Computed values

Task: estimate the r2SCAN result for Y4Pt2Zn5 in P2/m, #10.
Answer: mean Bader charge (Y) 1.63 e, mean Bader charge (Pt) -1.70 e and mean Bader charge (Zn) -0.62 e

Q: What does r2SCAN+rVV10 give for Rb3Y3NpSe8 in R-3m?
A: The mean Bader charge (Rb) is 0.80 e, the mean Bader charge (Y) is 1.97 e, the mean Bader charge (Np) is 1.91 e and the mean Bader charge (Se) is -1.28 e.

Q: What does r2SCAN give for Ba2In3Ga in Cm, #8?
A: The mean Bader charge (Ba) is 1.16 e, the mean Bader charge (In) is -0.56 e and the mean Bader charge (Ga) is -0.63 e.

Task: estimate the r2SCAN result for Hf4RhIr2 in R-3m, #166.
Answer: mean Bader charge (Hf) 1.62 e, mean Bader charge (Rh) -1.30 e and mean Bader charge (Ir) -2.60 e

Q: What does r2SCAN+U give for Mn3Cr3Te2O16 in P1?
A: The mean Bader charge (Mn) is 1.95 e, the mean Bader charge (Cr) is 1.89 e, the mean Bader charge (Te) is 3.39 e and the mean Bader charge (O) is -1.14 e.

Task: estimate the r2SCAN result for LaNi3Ga in Imma, #74.
Answer: mean Bader charge (La) 1.50 e, mean Bader charge (Ni) -0.47 e and mean Bader charge (Ga) -0.08 e

Task: estimate the r2SCAN result for BaPd3Si in Imma, #74.
Answer: mean Bader charge (Ba) 1.33 e, mean Bader charge (Pd) -0.60 e and mean Bader charge (Si) 0.48 e

Task: estimate the r2SCAN result for Y6Rh2Au in Immm, #71.
Answer: mean Bader charge (Y) 1.20 e, mean Bader charge (Rh) -2.26 e and mean Bader charge (Au) -2.68 e

Q: What does r2SCAN+rVV10 give for CaB2O(OH)6·2H2O in P-1, #2?
A: The mean Bader charge (Ca) is 1.66 e, the mean Bader charge (H) is 0.63 e, the mean Bader charge (B) is 2.44 e and the mean Bader charge (O) is -1.42 e.

Q: What does r2SCAN+rVV10 give for K2CeYTe4 in P2/m, #10?
A: The mean Bader charge (K) is 0.79 e, the mean Bader charge (Ce) is 1.71 e, the mean Bader charge (Y) is 1.89 e and the mean Bader charge (Te) is -1.30 e.

Task: estimate the r2SCAN result for Rb3PtH5 in P4/mbm.
Answer: mean Bader charge (Rb) 0.80 e, mean Bader charge (Pt) -0.22 e and mean Bader charge (H) -0.44 e

Task: estimate the r2SCAN result for Mg3Al11 in Immm.
Answer: mean Bader charge (Mg) 1.53 e and mean Bader charge (Al) -0.42 e

Task: estimate the r2SCAN+rVV10 result for PaNBr in R-3m, #166.
Answer: mean Bader charge (Pa) 2.31 e, mean Bader charge (N) -1.67 e and mean Bader charge (Br) -0.65 e

Task: estimate the r2SCAN result for Ti4NbCo in C2/m, #12.
Answer: mean Bader charge (Ti) 0.69 e, mean Bader charge (Nb) -0.92 e and mean Bader charge (Co) -1.85 e

Q: What does r2SCAN give for Sr2Mg2Zn in C2/c, #15?
A: The mean Bader charge (Sr) is 1.19 e, the mean Bader charge (Mg) is 0.04 e and the mean Bader charge (Zn) is -2.44 e.

Task: estimate the r2SCAN result for Mn2Pd3Pt3 in Pmmm, #47.
Answer: mean Bader charge (Mn) 1.06 e, mean Bader charge (Pd) -0.18 e and mean Bader charge (Pt) -0.53 e

Q: What does r2SCAN give for La2NiPt3Al4 in P-4m2?
A: The mean Bader charge (La) is 1.60 e, the mean Bader charge (Ni) is -1.13 e, the mean Bader charge (Pt) is -2.97 e and the mean Bader charge (Al) is 1.71 e.

Task: estimate the r2SCAN result for Y4Se3S in Cmmm, #65.
Answer: mean Bader charge (Y) 1.69 e, mean Bader charge (Se) -1.61 e and mean Bader charge (S) -1.91 e

Task: estimate the r2SCAN+U result for Cu2CoGaO4 in P-3m1.
Answer: mean Bader charge (Cu) 0.60 e, mean Bader charge (Co) 1.50 e, mean Bader charge (Ga) 2.00 e and mean Bader charge (O) -1.17 e

Q: What does r2SCAN+rVV10 give for Sr2MnGaTe5 in Cmc21?
A: The mean Bader charge (Sr) is 1.48 e, the mean Bader charge (Mn) is 0.97 e, the mean Bader charge (Ga) is 0.69 e and the mean Bader charge (Te) is -0.92 e.

Task: estimate the r2SCAN result for NbFeIrZn in F-43m.
Answer: mean Bader charge (Nb) 1.23 e, mean Bader charge (Fe) 0.07 e, mean Bader charge (Ir) -1.52 e and mean Bader charge (Zn) 0.22 e

Q: What does r2SCAN+rVV10 give for Cs3Pu2HfTe6 in C2/m, #12?
A: The mean Bader charge (Cs) is 0.75 e, the mean Bader charge (Pu) is 1.52 e, the mean Bader charge (Hf) is 1.88 e and the mean Bader charge (Te) is -1.19 e.

Task: estimate the r2SCAN+rVV10 result for C6N3S2F4 in C2/c, #15.
Answer: mean Bader charge (C) 0.85 e, mean Bader charge (N) -1.32 e, mean Bader charge (S) 0.76 e and mean Bader charge (F) -0.67 e

Q: What does r2SCAN give for Rh2PtZn3 in P4/mmm, #123?
A: The mean Bader charge (Rh) is -0.47 e, the mean Bader charge (Pt) is -0.67 e and the mean Bader charge (Zn) is 0.54 e.